Compound	Method	Remark	Adsorption free energy in the harmonic approximation at 200 °C and 10 Pa [eV]	Adsorption free energy in the harmonic approximation at 300 °C and 10 Pa [eV]	Adsorption free energy in the harmonic approximation at 400 °C and 10 Pa [eV]
adsorbed CH2CHCCH on the Mo–Si-terminated t-MoSi2(110) surface (t = tetragonal)	rev-vdW-DF2	this method missed its lab check on binding energies	-1.86	-1.54	-1.22
CH3NCH2 on Si-terminated C54-TiSi2(111)	rev-vdW-DF2	this method missed its lab check on binding energies	-0.36	-0.08	0.19
cyclo[CH(CH2CH3)CH2CH2CH2CH2] adsorbed on Ru(10-11)	optB88-vdW//rev-vdW-DF2	the same calculation in rev-vdW-DF2 missed its lab check on binding energies	0.16	0.42	0.67
MoO2I2/Mo(321) adsorption system	optB88-vdW//rev-vdW-DF2	the same calculation in rev-vdW-DF2 missed its lab check on binding energies	-5.46	-5.17	-4.89